{"compound": "Ag1 La1 Se1", "space_group": "Pnma", "method": "r2SCAN", "bulk modulus [GPa]": 47}
{"compound": "Ag1 In23 S48 Sb8", "space_group": "Pm", "system": "(101) facet", "method": "r2SCAN", "remark": "may be polar", "surface energy [J/m2]": 0.2}
{"compound": "Ir1 O6 Sr3", "space_group": "Ia-3", "method": "r2SCAN+rVV10", "energy of formation [eV/atom]": -2.2}
{"compound": "Al16 Hf16 Hg1 Ni31", "space_group": "Cm", "method": "r2SCAN", "density [g/cm³]": 9.88}
{"compound": "Pb1 Pt2 Sb1", "space_group": "Pmmn", "method": "r2SCAN", "density [g/cm³]": 13.82, "energy above competing phases [meV/atom]": 0, "cohesive energy [eV/atom]": 4.57, "states at Fermi level [per eV per atom]": 0.47}
{"compound": "ZrSe2", "space_group": "P-3m1", "system": "(0001) surface", "method": "r2SCAN", "surface energy [J/m2]": 0.0}
{"compound": "orthorhombic perovskite lead zirconium oxide", "space_group": "Pbam", "system": "N-for-O substitution", "method": "r2SCAN, against HSE06's band edges", "defect's donor level, below the conduction-band bottom [eV]": 2.73, "defect's acceptor level, above the valence-band top [eV]": 1.12, "depth of N's deepest level [eV]": 1.12}
{"compound": "Ca12IrPb4", "space_group": "Im-3m", "system": "(321) surface", "method": "r2SCAN", "surface energy [J/m2]": 0.7}
{"compound": "Cu3 Ni1 Ti3 W2", "space_group": "I4mm", "method": "r2SCAN", "energy of formation [eV/atom]": -0.2}
{"compound": "Ni1 S6 Ta2", "space_group": "Cmc2_1", "method": "r2SCAN+rVV10", "barrier to sliding [meV/Å²]": 3.54, "barrier to sliding, at the harder gap if there are two [meV/Å²]": 3.54}
{"compound": "Al3 O6 Sc1", "space_group": "Pna2_1", "method": "r2SCAN", "density [g/cm³]": 3.76, "energy above competing phases [meV/atom]": 34, "cohesive energy [eV/atom]": 6.60}
{"compound": "K2NiF4-type C2S", "space_group": "I4/mmm", "system": "neutral O vacancy defect, oxygen-rich environment", "method": "r2SCAN", "defect formation energy [eV]": 6.5}
{"compound": "Cl3 Dy2 N1", "space_group": "Pbcn", "system": "(210) facet", "method": "r2SCAN+rVV10", "surface energy [J/m2]": 0.6}
{"compound": "La1 Ni2 Zn5", "space_group": "Immm", "method": "r2SCAN", "energy of formation [eV/atom]": -0.3}
{"compound": "Ga1 O6 Pt2", "space_group": "P4_2/mnm", "system": "(110) facet", "method": "r2SCAN", "surface energy [J/m2]": 1.4}
{"compound": "Ti3W2Si3O", "space_group": "P63/mcm", "system": "(0001) surface", "method": "r2SCAN", "surface energy [J/m2]": 2.3}